Calculated properties

Formula; Case; Theory; Remark; Result
pristine AlN(10-10); ordered monolayer of the thiol C6H6S (R-SH → RS* + H*, R = phenyl, H* on a surface anion); optB88-vdW on rev-vdW-DF2 geometries; this kind of calculation missed its lab check; packing density with the lowest energy per molecule among 2.59, 3.24 and 4.32 2.59 molecules/nm²
pristine (0001) surface of hexagonal La2O3; ordered monolayer of the sulfonic acid C6H6O3S (R-SO3H → RSO3* + H*, R = phenyl, H* on a surface anion); BEEF-vdW on rev-vdW-DF2 geometries; "this kind of calculation missed its lab check; at one density or more, includes a rearrangement of the surface"; packing density with the lowest energy per molecule among 2.99, 3.74 and 4.99 2.99 molecules/nm²
clean monoclinic HfO2(001); ordered monolayer of the carboxylic acid C7HF5O2 (R-COOH → RCOO* + H*, R = pentafluorophenyl, H* on a surface anion); r2SCAN+rVV10 on rev-vdW-DF2 geometries; "this kind of calculation missed its lab check; at one density or more, includes a rearrangement of the surface; at one density or more, the reference surface relaxed to a lower form"; packing density with the lowest energy per molecule among 1.9, 2.53 and 3.79 2.53 molecules/nm²
bare (0001)-oriented rhenium surface; ordered monolayer of the thiol C12H26S (R-SH → RS* + ½ H2, R = dodecyl); optB88-vdW on rev-vdW-DF2 geometries; this kind of calculation missed its lab check; packing density with the lowest energy per molecule among 3.81, 4.36 and 5.08 3.81 molecules/nm²